Calculated properties

monoclinic nickel gallium sulfide (NiGa2S4) (space group C2/m), Ga_i[0] defect, pure-element reservoirs, 28-atom supercell by rev-vdW-DF2 → formation energy 0.59 eV
Re3Co (space group P63/mmc), (10-10) surface, 9.2 Å film by DFT-PBEsol → work function 4.82 eV
vulcanite (CuTe) (space group Pmmn), sheet, 1 layer by DFT (LDA) → density of states within about 0.2 eV of the Fermi level 0.312 states/eV per atom
Sc3InAlN5 (space group R3m), Hg substituting for Al, 1 in 4 by SevenNet-l3i5+D3(BJ) (machine-learned potential) → substitution energy 5.58 eV
hexagonal lutetium disilicide (LuSi2) (space group P6/mmm) by PBE+D3 → density of states within about 0.4 eV of the Fermi level 0.475 states/eV per atom
t-lanthanum niobate, (001)-oriented surface, 11.7 Å thick film by DFT-PBE → surface energy 0.63 J/m²
1T-PtSSe, nanosheet, number of layers: 4 by PBE+D3(BJ) (remark: doubtful) → work function 5.61 eV
FeB-type titanium monosilicide (space group Pnma), (100)-oriented surface, 13.1 Å thick film by DFT-r2SCAN → work function 2.92 eV